First-principles data

* amorphous indium-zinc oxide (2:1 In:Zn), O atom (bonded to 2 In and 2 Zn at 1.97 to 2.23 Å), defect-free, melt-quenched sample 6: DFT-r2SCAN (remark: such values missed their lab check; a learned potential made the glass) ¹⁷O quadrupolar coupling constant C_Q 1.88 MHz, asymmetry ηQ of the quadrupole coupling tensor 0.85
* amorphous indium gallium zinc oxide with an atomic ratio of In:Ga:Zn = 10:1:1, O atom (neighbours Ga at 1.92 Å (which has 4 O), In at 2.10 Å (6 O), In at 2.13 Å (5 O); 2.61 Å from the defect) at interstitial H (charge -1; as H on metal; nearest metals Ga at 1.6 Å, In at 2.9 Å, In at 3.1 Å, Zn at 3.2 Å and In at 3.3 Å): DFT-r2SCAN (remark: such values missed their lab check; a learned potential made the glass; the structure isn't a minimum in HSE06; usually not the lowest form at this charge) ¹⁷O quadrupolar coupling constant C_Q 5.59 MHz, asymmetry ηQ of the quadrupole coupling tensor 0.10
* amorphous indium-zinc oxide (1:2 In:Zn), O atom (bonded to 2 In and 2 Zn; 3.43 Å from the defect) at an O vacancy holding two H (charge 0; as two H on metals; the missing O was bonded to 2 In and 1 Zn; nearest metals Zn at 1.8 Å, In at 1.9 Å, In at 2.4 Å, In at 3.1 Å and Zn at 3.6 Å): LAK on r2SCAN geometries (remark: such values missed their lab check; a learned potential made the glass) ¹⁷O quadrupolar coupling constant C_Q 1.58 MHz
* amorphous indium-gallium oxide (2:1 In:Ga), O atom (bonded to 2 In and 1 Ga at 1.84 to 2.11 Å), defect-free, melt-quenched sample 8: DFT-r2SCAN (remark: such values missed their lab check; a learned potential made the glass) ¹⁷O quadrupolar coupling constant C_Q 4.69 MHz, asymmetry ηQ of the quadrupole coupling tensor 0.64
* amorphous indium gallium zinc oxide with an atomic ratio of In:Ga:Zn = 2:3:1, O atom (bonded to 2 In and 2 Ga at 1.86 to 2.23 Å), defect-free, melt-quenched sample 4: HSE06 on r2SCAN geometries (remark: such values missed their lab check; a learned potential made the glass; the sign means little, as η is near 1) ¹⁷O quadrupolar coupling constant C_Q 2.53 MHz
* amorphous gallium-zinc oxide (5:1 Ga:Zn), O atom (bonded to 3 Ga at 1.83 to 1.96 Å), defect-free, melt-quenched sample 7: DFT-r2SCAN (remark: such values missed their lab check; a learned potential made the glass) ¹⁷O quadrupolar coupling constant C_Q 5.24 MHz, asymmetry ηQ of the quadrupole coupling tensor 0.20
* amorphous indium gallium zinc oxide with an atomic ratio of In:Ga:Zn = 3:2:1, O atom (bonded to 1 In, 1 Ga and 1 Zn; 3.52 Å from the defect) at an O vacancy (charge +2; the missing O was bonded to 1 In, 2 Ga and 1 Zn; nearest metals In at 2.3 Å, Zn at 2.4 Å, Ga at 2.6 Å, Ga at 2.7 Å and Ga at 3.1 Å): LAK on r2SCAN geometries (remark: such values missed their lab check; a learned potential made the glass) ¹⁷O quadrupolar coupling constant C_Q 5.35 MHz
* amorphous indium gallium zinc oxide with an atomic ratio of In:Ga:Zn = 1:3:2, O atom (bonded to 1 In and 2 Zn; to 1 In, 1 Ga and 1 Zn without the defect; 2.55 Å from the defect) at an O vacancy (charge +2; the missing O was bonded to 1 In, 1 Ga and 2 Zn; nearest metals Ga at 2.0 Å, Zn at 2.1 Å, Zn at 2.5 Å, In at 2.7 Å and Ga at 3.5 Å): HSE06 on r2SCAN geometries (remark: such values missed their lab check; a learned potential made the glass; includes a lasting rearrangement of the glass; the sign means little, as η is near 1) ¹⁷O quadrupolar coupling constant C_Q -1.03 MHz
* amorphous In-Ga oxide (In:Ga = 1:5), O atom (bonded to 1 In and 2 Ga; 3.96 Å from the defect) at an O vacancy holding two H (charge +2; as one H on metal and a hydroxyl; the missing O was bonded to 1 In and 2 Ga; nearest metals Ga at 1.8 Å, Ga at 1.9 Å, In at 2.3 Å, Ga at 3.1 Å and Ga at 3.3 Å): LAK on r2SCAN geometries (remark: such values missed their lab check; a learned potential made the glass) ¹⁷O quadrupolar coupling constant C_Q 4.21 MHz
* amorphous indium-gallium oxide (1:1 In:Ga), O atom (bonded to 2 In and 1 Ga; 3.32 Å from the defect) at an O vacancy with one H 3.7 Å away (charge -1; as H on metal; the missing O was bonded to 1 In and 2 Ga; the metals nearest to the vacant site are In at 1.5 Å, In at 2.0 Å, In at 2.4 Å, In at 3.3 Å and Ga at 3.3 Å): DFT-r2SCAN (remark: such values missed their lab check; a learned potential made the glass; it may ionize in a larger cell; metals trap two of the electrons, and in HSE06 such forms are almost never as stable as charge +1) ¹⁷O quadrupolar coupling constant C_Q 5.66 MHz, asymmetry ηQ of the quadrupole coupling tensor 0.14
* amorphous indium gallium zinc oxide with an atomic ratio of In:Ga:Zn = 1:3:6, O atom (bonded to 2 Ga and 1 Zn; 3.53 Å from the defect) at interstitial H (charge -1; as H on metal; nearest metals Zn at 1.7 Å, Ga at 1.9 Å, Ga at 2.8 Å, In at 2.8 Å and Zn at 2.9 Å): HSE06 on r2SCAN geometries (remark: such values missed their lab check; a learned potential made the glass; usually not the lowest form at this charge) ¹⁷O quadrupolar coupling constant C_Q 5.41 MHz
* amorphous indium gallium zinc oxide with an atomic ratio of In:Ga:Zn = 4:1:1, O atom (bonded to 3 In and 1 Ga; 2.82 Å from the defect) at an O vacancy with one H 3.2 Å away (charge -1; as H on metal; the missing O was bonded to 2 In, 1 Ga and 1 Zn; the metals nearest to the vacant site are Ga at 1.5 Å, In at 1.9 Å, In at 2.1 Å, Ga at 3.7 Å and In at 3.8 Å): HSE06 on r2SCAN geometries (remark: such values missed their lab check; a learned potential made the glass; it may ionize in a larger cell; metals trap two of the electrons, and in HSE06 such forms are almost never as stable as charge +1; includes a lasting rearrangement of the glass) ¹⁷O quadrupolar coupling constant C_Q -2.49 MHz
* amorphous In-Zn oxide (In:Zn = 5:1), O atom (bonded to 4 In; 3.31 Å from the defect) at an O vacancy holding one H (charge +1; as H on metal; the missing O was bonded to 3 In; nearest metals In at 1.9 Å, In at 2.0 Å, In at 2.1 Å, In at 3.6 Å and In at 3.7 Å): LAK on r2SCAN geometries (remark: such values missed their lab check; a learned potential made the glass) ¹⁷O quadrupolar coupling constant C_Q -2.53 MHz
* amorphous In-Ga-Zn oxide (In:Ga:Zn = 2:1:2), O atom (neighbours Zn at 1.88 Å (which has 4 O), Zn at 1.93 Å (3 O), In at 2.03 Å (5 O); 2.92 Å from the defect) at an O vacancy holding one H (charge -1; as H on metal; the missing O was bonded to 2 In and 2 Zn; nearest metals In at 2.0 Å, Zn at 2.0 Å, In at 2.1 Å, Zn at 2.3 Å and Ga at 3.4 Å): DFT-r2SCAN (remark: such values missed their lab check; a learned potential made the glass; it may ionize in a larger cell; metals trap two of the electrons, and in HSE06 such forms are almost never as stable as charge +1) ¹⁷O quadrupolar coupling constant C_Q 3.15 MHz, asymmetry ηQ of the quadrupole coupling tensor 0.73
* amorphous indium gallium zinc oxide with an atomic ratio of In:Ga:Zn = 1:2:1, O atom (bonded to 2 In and 2 Zn; 2.82 Å from the defect) at an O vacancy (charge +2; the missing O was bonded to 1 In and 2 Ga; nearest metals In at 2.4 Å, Ga at 2.4 Å, Zn at 2.7 Å, Zn at 2.8 Å and Zn at 3.0 Å): HSE06 on r2SCAN geometries (remark: such values missed their lab check; a learned potential made the glass) ¹⁷O quadrupolar coupling constant C_Q 2.26 MHz
* reduced-density amorphous InGaZnO4 (ρ = 4.75 g cm⁻³), O atom (bonded to 2 In and 1 Zn; to 2 In and 2 Zn without the defect; 2.72 Å from the defect) at an O vacancy holding one H (charge -1; as H on metal; the missing O was bonded to 3 In; nearest metals In at 1.7 Å, In at 1.7 Å, In at 2.2 Å, Zn at 3.1 Å and Zn at 3.3 Å): DFT-r2SCAN (remark: such values missed their lab check; a learned potential made the glass; it may ionize in a larger cell; metals trap two of the electrons, and in HSE06 such forms are almost never as stable as charge +1) ¹⁷O quadrupolar coupling constant C_Q 3.44 MHz, asymmetry ηQ of the quadrupole coupling tensor 0.57